Q: What does transition-state theory on optB88-vdW//r²SCAN+rVV10 (no better than guessing on published processes) give for the initial uptake of tetrakis(dimethylamido)zirconium after the inhibitor acetylacetone (enol) (100 Pa; a layer with a one-molecule gap in each cell wherever it stays) on bare Cu(111) versus amorphous SiO2 with 4.1 OH per nm² (precursor at 10 Pa) (remark: r2SCAN+rVV10 missed its lab check on sticking probabilities; first steps on ideal surfaces, not a film's selectivity; one patch of a glass that a learned potential made; the slab has a lower form; this approach missed its lab check on selectivity; uptake on Cu(111) may be too high; uptake on SiO2 may be too high)?
A: The log10 of the uptake rate on Cu(111) over that on SiO2 (150 °C) is 0.0, the log10 of the uptake rate on Cu(111) over that on SiO2 (250 °C) is -0.1 and the log10 of the uptake rate on Cu(111) over that on SiO2 (350 °C) is -0.9.